DFT results

Si2H2S3 in P-421c, (101) surface by r2SCAN+rVV10 -> surface energy 0.13 J/m2
A15 V$_{3}$Co, (110) surface plane, non-spin-polarized by DFT-r2SCAN -> surface energy 3.42 J/m2
AgHg2InTe4 in I-4, (110) surface by r2SCAN+rVV10 -> surface energy 0.36 J/m2
wurtzite CdSe in P63mc, (11-20) surface by r2SCAN+rVV10 -> surface energy 0.44 J/m2
Ba4Ag3In in Pmm2, (111) surface by DFT-r2SCAN -> surface energy 0.44 J/m2
polonium dioxide in Pbca, (102) surface plane by DFT-r2SCAN -> surface energy 0.57 J/m2
Na2SrAl4Si4O16 in Iba2, (100) surface by DFT-r2SCAN -> surface energy 1.21 J/m2
double perovskite Sr$_{2}$LaBiO$_{6}$, (10$\bar{1}$) surface plane by r2SCAN+rVV10 -> surface energy 1.14 J/m2